Simulation summary

When Ru2Ir5Co5 in P3m1 (+2% biaxial strain in the (10-10) plane) is calculated with DFT (PBEsol), the atomic volume is 12.9 Å3/atom.
We ran PET-OMat-S (machine-learned potential) on Pt2GaBi in Pmmn (-2% biaxial strain in the (001) plane) and found that its atomic volume is 20.2 Å3/atom.